First-principles data

- GaRh<sub>3</sub>, (111) film, roughly 13 Å in thickness, outermost Ga sites occupied by In: HSE06 hybrid DFT work function φ 4.75 eV
- (100) orthorhombic CoMn surface [Pmma, orthorhombic], film thickness 5.8 Å: r²SCAN+SOC (remark: doubtful) work function φ 4.76 eV
- (110) orthorhombic V<sub>3</sub>SiC surface [Cmcm, orthorhombic], film thickness 8.6 Å: r2SCAN meta-GGA work function φ 3.71 eV
- Mo<sub>3</sub>Ti, (010) film, slab thickness ca. 9 Å, Miller indices {110} in the underlying cubic lattice, Nb substitution at the outermost Ti positions: HSE06 hybrid DFT work function φ 4.58 eV
- (11-20) trigonal SnIn<sub>6</sub>Ba<sub>2</sub> surface [P-3m1, trigonal], film thickness 13.5 Å: HSE06 hybrid DFT work function φ 3.66 eV
- Sc4AsS3 [I4/mmm], (100) surface, 7.8 Å film: HSE06 hybrid DFT work function φ 2.85 eV
- (11-20) hexagonal PtYP surface [P-6m2, hexagonal], film thickness 8.2 Å: WC work function φ 3.97 eV
- (100) tetragonal CuZr<sub>8</sub> surface [I4/mmm, tetragonal], film thickness 14.2 Å: r2SCAN meta-GGA work function φ 3.40 eV
- Au<sub>4</sub>Rh, (101) film, slab thickness ca. 10 Å, Miller indices {531} in the underlying cubic lattice, Cu substitution at the outermost Au positions: r2SCAN meta-GGA work function φ 5.04 eV
- PtFe<sub>2</sub>, (001) film, roughly 11 Å in thickness, outermost Fe sites occupied by Co: DFT (PBEsol) work function φ 4.96 eV
- RuB, (10-10) film, thickness ≈ 12 Å: MS0 work function φ 5.11 eV
- (100) orthorhombic Ge<sub>2</sub>Si<sub>2</sub>C surface [Imm2, orthorhombic], film thickness 7.1 Å: HSE06 hybrid DFT (remark: doubtful: the cells may differ in a second way, such as a distortion that only some of them made, so their differences needn't come from the stated change) work function φ 4.36 eV
- BaPd2Ga [P63/mmc], (10-10) surface, 3.8 Å film: r2SCAN meta-GGA work function φ 2.64 eV
- (100) monoclinic Cu<sub>2</sub>Ag<sub>7</sub> surface [C2/m, monoclinic], film thickness 17.3 Å: BEEF-vdW work function φ 4.39 eV
- (10-10) hexagonal Ga<sub>3</sub>PdRh<sub>2</sub>Sc<sub>3</sub> surface [P-62m, hexagonal], film thickness 12.4 Å: r²SCAN+SOC work function φ 3.85 eV
- PtTi, (110) film, roughly 8 Å in thickness, outermost Pt sites occupied by Au: r2SCAN meta-GGA work function φ 4.33 eV